Computed values

- orthorhombic Ag₃Au (Pmmn), +2.4% axial strain in the [010] direction: revPBE+D3(BJ) DOS within ~0.2 eV of E_F 0.233 states/eV per atom
- tetragonal Ti₂ZrN₂O (I4mm): LAK DOS within ~0.2 eV of E_F 0.506 states/eV per atom
- TiVO4 (Cmmm): PBE+U DOS within ~0.2 eV of E_F 0.387 states/eV per atom, spin polarization near the Fermi level 100 %, maximum local spin moment 1.068 μ_B
- cubic CuCoNb₆ (Pm3̄), lattice parameters set to Mo₆CoCu values: MS2 (remark: doubtful: the average over energy may be far from the value at the Fermi level itself, and can even change the other way) DOS within ~0.2 eV of E_F 0.872 states/eV per atom